When Ni2Pd2Bi3Sb in No. 25 is calculated with r2SCAN, the atomic volume is 20.5 Å³/atom.